Within DD-PBE0 on HSE06 geometries, the C-vacancy pair (C_N–V_B) in h-BN [P63/mmc] (q=-1, S=1/2, approx. C1, expt. lattice) (remark: a lower, rearranged state exists) is found to have a total boron spin population of 0.19 electrons, a total carbon spin population of 0.62 electrons and a total nitrogen spin population of 0.19 electrons.